DFT results

Calculations on Cs2P2S5O (Imm2) with B1WC (remark: doubtful: it includes the strain energy of another functional's geometry) yield an alloy formation enthalpy from the Immm parent compounds CsPS3 and CsPO3 of -7.561 meV/atom.